calcium wolframate (C2/c, #15), cobalt-for-tungsten substitution, on 1 of 4 sublattice sites by HSE06 → lattice constant a 5.227 Å, lattice constant c 11.47 Å, mean distance from the doped site to its 4 nearest neighbours 1.663 Å, change in volume per atom -0.780 %
ScAuZnIn (F-43m, #216), copper-for-zinc substitution, on 1 of 8 sublattice sites by r2SCAN → lattice constant a 6.653 Å, mean distance from the doped site to its 8 nearest neighbours 2.845 Å, change in volume per atom -0.606 %
Ca2LaTaO6 (C2/m, #12) by HSE06 → lattice constant a 9.956 Å, lattice constant b 5.907 Å, lattice constant c 5.784 Å, density 5.773 g/cm³, mean distance to the nearest neighbour 2.099 Å, β of the conventional cell 123.0 °
NbPtSi (Pnma, #62), hafnium-for-niobium substitution, on 1 of 8 sublattice sites by r2SCAN → lattice constant a 6.470 Å, lattice constant b 3.831 Å, lattice constant c 7.395 Å, mean distance from the doped site to its 13 nearest neighbours 2.920 Å, change in volume per atom 0.548 %
Ca4MgAg3 (P4/mmm, #123) by r2SCAN → lattice constant a 5.265 Å, lattice constant c 7.610 Å
Ru4Zn2SnGe (P4/mmm, #123), antimony-for-tin substitution, on 1 of 4 sublattice sites by r2SCAN → lattice constant a 4.296 Å, lattice constant c 6.116 Å, mean distance from the doped site to its 14 nearest neighbours 2.833 Å, change in volume per atom -0.120 %
ScCu4ZnAl2 (P4/mmm, #123) by r2SCAN → lattice constant a 4.169 Å, lattice constant c 6.362 Å
NiFe (P6_3/mmc, #194), platinum-for-nickel substitution, on 1 of 18 sublattice sites by PBEsol → lattice constant a 2.492 Å, lattice constant c 8.138 Å, mean distance from the doped site to its 12 nearest neighbours 2.535 Å, change in volume per atom 1.680 %
CeIrSn (P-62m), Fe substituting for Ir (next to 3 Ce and 6 Sn), 1 in 9 by PBEsol → lattice constant a 7.370 Å, lattice constant c 4.013 Å, mean distance from the doped site to its 9 nearest neighbours 2.797 Å, change in volume per atom -0.997 %
Ga4NP2As (Cm, #8) by r2SCAN → lattice constant a 6.487 Å, lattice constant b 3.745 Å, lattice constant c 24.51 Å
FePt2Ni (P4/mmm, #123), tantalum-for-platinum substitution, on 1 of 16 sublattice sites by PBEsol → lattice constant a 3.815 Å, lattice constant c 3.631 Å, mean distance from the doped site to its 12 nearest neighbours 2.650 Å, change in volume per atom 0.115 %
B3NPAs (Cm) by r2SCAN → lattice constant a 5.848 Å, lattice constant b 2.945 Å, lattice constant c 7.671 Å, density 3.855 g/cm³, mean distance to the nearest neighbour 1.756 Å, β of the conventional cell 96.50 °